First-principles data

HSE06@PBE gives a (11-20) slab of InAlSb₂ (#156) (film thickness 4.5 Å) an E_vac − E_VBM of 5.5 eV. DFT-PBE predicts that a (110) slab of GdO (#216) (film thickness 7.6 Å) (remark: not the ground state) has an E_vac − E_VBM of 2.9 eV. r²SCAN+D3(BJ)-ATM predicts that an atomically thin sheet of As₂Te₃ (#12) (1L) has an E_vac − E_VBM of 4.8 eV. DFT (r2SCAN) predicts that the (010) surface of NbVO5 (Cm) (9.3 Å film) has an E_vac − E_VBM of 7.0 eV. DFT-PBE predicts that the (10-10) surface of K2Sb2HfS6 (P-3) (17.6 Å film) has an E_vac − E_VBM of 4.1 eV. PBE+D3(BJ) predicts that an atomically thin sheet of WSSe (#160) (2L) (remark: doubtful) has an E_vac − E_VBM of 5.6 eV. PBE0@PBE predicts that an atomically thin sheet of BiSbTe₃ (#160) (3L) (remark: doubtful) has an E_vac − E_VBM of 5.0 eV. DFT (r2SCAN) predicts that the (11-20) surface of Li2HCl (R-3m) (5.0 Å film) has an E_vac − E_VBM of 5.3 eV. DFT-PBE gives a (11-20) slab of SnSiGe₂ (#160) (H-passivated thin film, t = 8.2 Å) an E_vac − E_VBM of 4.5 eV. HSE06@PBE predicts that a (10-10) slab of 2H-ZnS (film thickness 9.8 Å) has an E_vac − E_VBM of 6.8 eV. Experiment gives ZnS (phase not stated) an ionisation energy of 7.5 eV. DFT (LDA) predicts that a (11-20) slab of CsICl₂ (#166) (film thickness 12.0 Å) has an E_vac − E_VBM of 5.9 eV. r²SCAN+D3(BJ) predicts that an atomically thin sheet of ZrSnS₄ (#10) (1L) has an E_vac − E_VBM of 6.9 eV. DFT-PBE predicts that the (100) surface of Ba2CdAs2 (Cmc21) (4.6 Å film) has an E_vac − E_VBM of 2.5 eV. DFT-PBE predicts that an atomically thin sheet of ZrTe₅ (remark: doubtful: the k-points may have missed a band edge, or a crossing of bands) has an E_vac − E_VBM of 4.5 eV. DFT (LDA) predicts that an atomically thin sheet of Sn₂SSe (#38) (2L) (remark: doubtful) has an E_vac − E_VBM of 4.5 eV. DFT (LDA) predicts that a (100) slab of BPS₄ (#82) (film thickness 13.2 Å) has an E_vac − E_VBM of 5.3 eV. PBE0@PBE gives a (001) slab of Mg₃Zn₂O₅ (#71) (film thickness 15.0 Å) an E_vac − E_VBM of 6.1 eV. DFT-PBEsol predicts that a (001) slab of rutile GeO₂ (film thickness 4.4 Å) has an E_vac − E_VBM of 6.8 eV. DFT-PBE gives a (101) slab of t-HfO₂ (film thickness 11.9 Å) an E_vac − E_VBM of 6.8 eV. DFT (LDA) gives a (11-20) slab of ScCu₂InO₄ (#164) (film thickness 6.4 Å) an E_vac − E_VBM of 4.8 eV. HSE06@PBE gives an atomically thin sheet of Cd₂PbBr₆ an E_vac − E_VBM of 7.5 eV. DFT-PBE gives a (11-20) slab of ZnSiN₂ (#156) (film thickness 4.6 Å) an E_vac − E_VBM of 5.6 eV. DFT (r2SCAN) gives a (100) slab of CdHg₄S₅ (#44) (film thickness 4.2 Å) an E_vac − E_VBM of 5.8 eV. hybrid DFT (HSE06) gives a (0001) slab of α-quartz SiO₂ (#154) (film thickness 9.1 Å) an E_vac − E_VBM of 9.6 eV. Experimentally, SiO2 (amorphous) has an ionisation energy of 9.4 eV. DFT-PBEsol gives the (111) surface of diamond-cubic Ge (Fd-3m) (13.3 Å film, hydrogen-capped) an E_vac − E_VBM of 4.4 eV. PBE+D3(BJ) gives a (11-20) slab of Ge₂SiC (#156) (film thickness 7.2 Å) an E_vac − E_VBM of 4.7 eV. r²SCAN+D3(BJ) predicts that an atomically thin sheet of Sn₂S₃Se (#12) (1L) (remark: doubtful) has an E_vac − E_VBM of 6.7 eV. r²SCAN+D3(BJ) predicts that a (100) slab of BaCdSbF (#129) (film thickness 4.6 Å) has an E_vac − E_VBM of 3.8 eV. PBE+D3(BJ) predicts that a sheet of Bi2Sb2Se3Te3 (Cm) (1 layer) (remark: doubtful) has an E_vac − E_VBM of 5.5 eV. DFT (LDA) predicts that a (10-10) slab of AgLiCl₂ (#166) (film thickness 7.5 Å) has an E_vac − E_VBM of 6.6 eV. PBEsol+D3(BJ) gives a sheet of rhombohedral Bi2Se3 (R-3m) (2 layers) an E_vac − E_VBM of 5.4 eV. PBE0@PBE gives a (010)-oriented slab of MgZn₂S₃ (~12 Å slab cut parallel to {110} of the cubic parent structure, with Te occupying the outermost S sites) an E_vac − E_VBM of 5.4 eV.